With RPBE on rescaled r2SCAN geometries, we obtain for a free-standing 0.67 nm thick (10-11) film of Ti (P63/mmc) (6 atomic layers, both faces Ti-terminated and cut 0.37 Å above the next layer, 300 K, current along [11-2-3]) (remark: not checked against measurements; functionals differ widely on its moments) a ballistic-limit G/W of 2.78 G₀/nm, an area-normalized ballistic conductance of 0.319 ×10¹⁵ S/m², a ballistic conductance per unit area relative to bulk of 0.476, a conductivity relative to bulk at the same constant relaxation time of 0.152 and a proportion of the ballistic conductance G_bal in the spin channel with the higher transmission of 50 %.